DFT results

formula & symmetry & theory & remark & formation enthalpy [eV/atom] \\
\hline
ScGa$_{2}$AlO$_{6}$ (scandium gallium aluminum oxide) & R3 & r²SCAN & doubtful: it includes the strain energy of another functional's geometry & -2.77 \\
cadmium metastannate & R32 & SevenNet-l3i5 (machine-learned potential) & - & -1.39 \\
intermetallic Ni$_{2}$AgAl & Fm-3m & PET-OMat-S (machine-learned potential) & - & -0.19 \\
intermetallic CoPt$_{2}$NiAl$_{4}$ & I4mm & SevenNet-l3i5 (machine-learned potential) & - & -0.81 \\
ordered In$_{0.5}$Al$_{0.5}$P$_{0.25}$Sb$_{0.75}$ & Pmm2 & vdW-DF-C09 & doubtful: it includes the strain energy of another functional's geometry & -0.12 \\
YIn3Ga2N6 & P3m1 & PBEsol & - & -0.19 \\
SnZn$_{2}$Te$_{3}$ (tin zinc telluride) & I4/mmm & PET-MAD-S 1.6 (machine-learned potential) & - & -0.22 \\
WAsO$_{4}$ & I4$_{1}$/a & PBEsol & - & -1.44 \\
ordered MnAs$_{0.25}$P$_{0.75}$ & P-6m2 & PBE & - & -0.40 \\
intermetallic LiCo$_{2}$Sn$_{6}$ & P4/mbm & PBE & - & -0.11 \\
Ba$_{3}$SSe$_{2}$ & P-6m2 & PET-OMat-S+D3(BJ) (machine-learned potential) & - & -2.07 \\
Na$_{3}$F$_{2}$Cl & C2/c & r²SCAN & - & -2.58 \\
In$_{3}$ScO$_{6}$ (indium scandium oxide) & R3 & PBE & - & -1.98 \\
AuCuP (gold copper phosphide) & P4/nmm & PET-OMat-S (machine-learned potential) & - & 0.23 \\
Hf2ZrCN2 & I4/mmm & RPBE & doubtful: it includes the strain energy of another functional's geometry & -1.38 \\
Cd$_{4}$Ga$_{2}$O$_{7}$ (cadmium gallium oxide) & P6$_{3}$/mmc & PBEsol & - & -1.26 \\